First-principles data

Formula & Symmetry & System & Method & Remark & Energy of formation [eV per atom] \\
\hline
Ba2PSbO6 & Fm-3m & - & PBE+D3 & - & -2.10 \\
RbKH4N2 & Pm & - & PET-OMat-S (machine-learned potential) & - & -0.39 \\
InGaO3 & R32 & - & MACE-MPA-0 (machine-learned potential) & - & -1.82 \\
MoTaW2 & P4/mmm & - & MS2 & - & -0.07 \\
Ag3Au3Sn2 & P-6m2 & - & r2SCAN+rVV10 & doubtful: it includes the strain energy of another functional's geometry & -0.02 \\
CoRuSi4 & I41/amd & - & PBEsol & - & -0.44 \\
BaMg2Bi2 & P-3m1 & - & PBE & doubtful: it includes the strain energy of another functional's geometry & -0.63 \\
TaSiC2 & P3m1 & - & PBEsol & - & 0.03 \\
PbSiC2 & P63mc & - & PBEsol & - & 0.81 \\
TaSnS2Se2 & - & sheet & PBE & - & -0.61 \\
AgCu5Al2 & R-3m & - & PBEsol & doubtful: it includes the strain energy of another functional's geometry & -0.13 \\
TiW2ZrSi4 & Pmm2 & - & PET-MAD-S 1.6 (machine-learned potential) & doubtful: it relaxed to a cell whose proportions differ from the given one's by over 8% & -0.25 \\
Zr3V3C4 & P3m1 & - & PBEsol & - & -0.46 \\
Sc2InY2N5 & Immm & - & PET-MAD-S 1.6 (machine-learned potential) & - & -1.64 \\
HgZn4S5 & R3m & - & PBEsol & - & -0.66 \\
InGa2Sb3 & Imm2 & - & PBEsol & doubtful: it includes the strain energy of another functional's geometry & -0.11 \\
Sr2BiTaO6 & Amm2 & - & SevenNet-0 (machine-learned potential) & - & -2.43 \\
MgCdZn3O5 & R3m & - & PBE & - & -1.54 \\
YPt2Si2 & I4/mmm & - & PBE & - & -1.03 \\
ZrZn2Ge & P4/mmm & - & SevenNet-0 (machine-learned potential) & - & -0.44 \\
K4NCl & P-6m2 & - & vdW-DF & doubtful: it includes the strain energy of another functional's geometry & -0.47 \\
CeCu2Ge2 & I4/mmm & - & PET-OMat-S (machine-learned potential) & - & -0.50 \\
Mg3V2As3 & R32 & - & PET-OMat-S (machine-learned potential) & - & -0.04 \\
PbAlS2F & P4/mmm & - & PET-MAD-S 1.6 (machine-learned potential) & - & -1.60 \\
Ca6BiSbN2 & Fm-3m & - & PBEsol & - & -1.14 \\
ZrSnTe4 & P-3m1 & - & LDA & doubtful: it includes the strain energy of another functional's geometry & -0.46 \\
Cd2Zn3S4Se & R3m & - & SCAN & doubtful: it includes the strain energy of another functional's geometry & -0.81 \\
niobium ditelluride & P63/mmc & - & LDA & - & -0.49 \\
CdZnO2 & R3m & - & WC & - & -1.18 \\
ZrTiC2 & R-3m & - & PBEsol & - & -0.87 \\
NaLiNbSe2 & P3m1 & - & PBEsol & doubtful: it includes the strain energy of another functional's geometry & -0.68 \\
Cu2GaBS4 & I-4 & - & PBEsol & - & -0.51 \\